First-principles data

Task: estimate the HSE06 result for La2PdZnAs2O2 in P-4m2, #115.
Answer: computed E_gap 0.00 eV

Q: What does r2SCAN+D3(BJ) give for WMo2S3Se3 in Cm?
A: The E_form is -0.88 eV/atom.

Q: What does r2SCAN give for La3Au2Pb4 in C2/m, #12?
A: The elastic-constant Debye temperature TD is 167.0 K.

Task: estimate the HISS result for ordered Cd2Se0.5S0.5Po in Fmm2, #42.
Answer: computed E_gap 0.80 eV